First-principles data

Crystal, System, Theory, Result
2D MoS₂ (one layer) with added F at 1.4 nm⁻², "recoil ejection of F from the surface, kick along the outward normal to the F atom, which has 1 F-S bond to the surface and is outermost, 1.40 nm² cell at 0 K, one trajectory after a recoil of 2.715 eV", r2SCAN molecular dynamics, upward displacement of the F atom at 10.26 fs 0.51 Å; upward displacement of the F atom at 23.44 fs 1.04 Å; upward displacement of the F atom at 40.62 fs 1.57 Å; upward displacement of the F atom at 60.23 fs 2.07 Å; upward displacement of the F atom at 79.84 fs 2.54 Å
"TiN(100) slab, bare before N was replaced by 3 F at 5.6 per nm²", "recoil ejection of F from the surface, kick along the outward normal to the F atom, which has 3 F-Ti bonds to the surface and lies 2.81 Å below the highest atom, 0.71 nm² cell at 0 K, one trajectory after a recoil of 10.77 eV", r2SCAN molecular dynamics, upward displacement of the F atom at 47.58 fs 3.57 Å; upward displacement of the F atom at 56.26 fs 4.02 Å; upward displacement of the F atom at 67.34 fs 4.55 Å; upward displacement of the F atom at 77.07 fs 5.00 Å; upward displacement of the F atom at 89.36 fs 5.54 Å